rev-vdW-DF2 run on Tl2IBr in Fm-3m finished: volume = 34 Å^3/atom
r²SCAN+rVV10 run on Ca3SnF4 in P4/mmm finished: volume = 17 Å^3/atom